Simulation summary

* non-crystalline In₂O₃, In atom (bonded to 5 O; 3.95 Å from the defect) at an O vacancy (charge +2; the missing O was bonded to 4 In; nearest metals In at 2.2 Å, In at 2.4 Å, In at 2.4 Å, In at 2.7 Å and In at 4.0 Å): LAK on r2SCAN geometries (remark: such values missed their lab check, which had only other elements; a learned potential made the glass; the sign means little, as η is near 1) quadrupole coupling constant C_Q of ¹¹⁵In 132 MHz
* a-InGaZnO₄ obtained at a quenching rate of 3 K ps⁻¹, H atom (neighbours Zn at 1.70 Å (which has 4 O), Zn at 1.83 Å (5 O); nearest O at 2.48 and 2.57 Å) at interstitial H (charge 0; as H on metal; nearest metals Zn at 1.7 Å, Zn at 1.8 Å, Ga at 2.9 Å, Zn at 3.4 Å and Zn at 3.5 Å): HSE06 on r2SCAN geometries (remark: a learned potential made the glass; this form is never the stable one in HSE06) Fermi contact term of the ¹H hyperfine interaction 779 MHz, ¹H hyperfine coupling tensor principal component (smallest in magnitude) 778 MHz, A_mid(¹H) (hyperfine principal value of intermediate magnitude) 779 MHz, ¹H hyperfine coupling tensor principal component (largest in magnitude) 782 MHz
* otherwise H-terminated Si(001)-2×1, band of the antisymmetric deformation of CH3 bonded to Ge (2 modes per cell) at the reacting site after the step SiH3CH3(g) → SiH3* + CH3* (at neighbouring atoms of two dimers in one row (bare Ge and bare Ge)), 2.4 nm² cell: rev-vdW-DF2 (remark: the product may have lower forms) ω_harm (intensity-weighted mean) 1402 cm-1
* aqueous conversion of [Fe(C2H5O7P2)(OH)(H2O)3]⁻ (octahedral, sextet, ligand bound by 2 phosphoryl O, protonated at alcohol O and phosphoryl O) to [Fe(C2H5O7P2)(OH)(H2O)2]⁻ (trigonal bipyramidal, sextet, ligand bound by 2 phosphoryl O, protonated at alcohol O and phosphoryl O), balanced by liquid water; ligand, in any protonation state: 1-hydroxyethane-1,1-diphosphonate: r2SCAN-D4/SMD//B3LYP-D4 with no outer waters (remark: not checked against measurements) standard Gibbs energy change at 25 °C 7.8 kJ/mol
* amorphous Ga-Zn-O with Ga:Zn = 5:1, Zn atom (bonded to 4 O; to 5 O without the defect; 2.69 Å from the defect) at an O vacancy (charge +2; the missing O was bonded to 2 Ga and 2 Zn; nearest metals Ga at 2.2 Å, Ga at 2.4 Å, Zn at 2.5 Å, Zn at 2.7 Å and Ga at 3.0 Å): DFT-r2SCAN (remark: not checked against measurements; a learned potential made the glass; includes a lasting rearrangement of the glass; without the cell's charged background, about 0.2 eV higher per unit of positive charge; with the core hole its sign may differ) Zn 1s binding energy shift without final-state effects, relative to the Zn average in the defect-free film 0.54 eV, ΔEB(Zn 1s, initial state) with respect to the same site in the defect-free cell 0.52 eV
* cubic TiSrO₃ in Pm3̄m, cubic, interstitial cobalt (Coᵢ), in the growth that favours it most, with chemical potentials relative to the elements of 0 eV for Co: r2SCAN with HSE06 band edges + a hydrogenic model with r2SCAN's band mass (remark: a lower state may be missing; not checked against measurements) charge-state 0 formation energy (EF at the VB maximum) 4.24 eV
* neutral O atom interacting with a neutral Cs atom in vacuum, lowest electronic state found, head-on collision, by centre-of-mass energy: scalar-relativistic Hartree-Fock (remark: not checked against measurements) distance of closest approach at 1 eV 1.809 Å, distance of closest approach at 3 eV 1.644 Å, distance of closest approach at 10 eV 1.397 Å, distance of closest approach at 30 eV 1.180 Å, distance of closest approach at 100 eV 0.942 Å, distance of closest approach at 300 eV 0.707 Å
* gas-phase reaction e + TiCl(OH) → Ti(OH) + Cl⁺ + 2e: r2SCAN-D4//ωB97X-D3(BJ) (remark: not checked against measurements; a ground state's spin is unsure) thermochemical reaction threshold ΔE(0 K) 18.21 eV
* bare AlN(10-10), O atom (in ClMoO2; bonded to Mo) of the adsorbed product of the step MoO2Cl2 → MoO2Cl* + Cl*, coverage 1.08 per nm²: r2SCAN ΔSCF on r2SCAN+rVV10 geometries (remark: not checked against measurements; the product may have lower forms) O 1s binding energy minus that of O bonded to Mo in gaseous MoO₂Cl₂ -2.77 eV, initial-state term of ΔEB(O 1s) relative to O attached to Mo in MoO₂Cl₂ gas -1.20 eV, electronic relaxation part of the oxygen 1s XPS shift, referenced to O attached to Mo in MoO₂Cl₂ vapour -1.57 eV
* gas-phase reaction AlMe2(NEt2) → AlMe2(NHEt) + C2H4: PBE0-D3(BJ) transition-state imaginary wavenumber (magnitude) 1197 cm-1, internuclear distance of the partially broken C-H bond in the activated complex 1.657 Å, internuclear distance of the partially broken N-C bond in the activated complex 1.530 Å, length of the incipient N-H bond at the first-order saddle point 1.172 Å
* clean α-Al₂O₃(0001), Cl atom (in Cl3Si; bonded to Si; one of 2 alike) of reacted SiCl4 (split into Cl3Si (on Al and O) and Cl (on Al)), coverage 0.73 per nm²: PBEsol ΔSCF on r2SCAN+rVV10 geometries (remark: its lab check passed, but had no case like this; other products may be lower) Cl 2p3/2 XPS peak position on a binding-energy scale zeroed at the adsorbate-free surface's vacuum level and calibrated with one measured line 205.12 eV
* wurtzite BeO in P63mc, B on Be's site, charge +1, no free-carrier scattering, 1e20 defects/cm³: r2SCAN + T-matrix and Boltzmann transport (remark: this method missed its lab check on dopants that give free carriers; the defect's scattering is probably a little low) κ_lat perpendicular to c at 300 K 256 W/(m·K), lattice thermal conductivity along the c axis at 300 K 250 W/(m·K)
* gas-phase reaction Si(nBu)(OMe)3 → Si(OMe)3 + nBu: a collision-limit estimate on r2SCAN-D4//PBE0-D3(BJ) (remark: not checked against measurements) log10 of an upper bound on the high-pressure rate constant in s⁻¹ at 200 °C -18.7, log10 of an upper bound on the high-pressure rate constant in s⁻¹ at 300 °C -11.8, log10 of an upper bound on the high-pressure rate constant in s⁻¹ at 400 °C -7.0
* Tl on Pd's site in amorphous Pd78Cu6Si16, mean over sites: RPBE on r2SCAN geometries (remark: not checked against measurements; a learned potential made the glass; sites were chosen for an easy hop of the host's atom) solute–vacancy binding energy for an adjacent Pd vacancy (positive = attraction) 0.26 eV
* amorphous In-Ga-Zn oxide (In:Ga:Zn = 1:3:2), O atom (bonded to 2 In, 1 Ga and 1 Zn; 3.80 Å from the defect) at an O vacancy (charge 0; the missing O was bonded to 1 In, 1 Ga and 1 Zn; nearest metals Zn at 1.5 Å, Ga at 1.6 Å, In at 2.5 Å, Ga at 3.1 Å and Ga at 3.1 Å): DFT-r2SCAN (remark: such values missed their lab check; a learned potential made the glass; the sign means little, as η is near 1) C_Q (e²qQ/h) of ¹⁷O -2.94 MHz, EFG asymmetry parameter η 0.92
* beta-Si₃N₄, carbon-hydrogen pair (C(N)–Hᵢ), in its lowest form at each charge: DFT-r2SCAN (remark: not checked against measurements) defect relaxation volume for q = 0 4.3 Å3, rate of change of formation energy with (001) in-plane biaxial tensile strain at charge 0 -97 meV/%, strain derivative of the defect formation energy for uniaxial stress along [100] (tensile strain positive), charge state 0, minimum over defect orientations -70 meV/%, strain derivative of the defect formation energy for uniaxial stress along [100] (tensile strain positive), charge state 0, maximum over defect orientations 23 meV/%